DFT results

According to HSE06 hybrid DFT, LiYTeSe (R3m, #160) has a calculated band gap of 1.79 eV. According to optB86b-vdW, Lu4BiO4I (Cmmm) has a calculated band gap of 0.55 eV.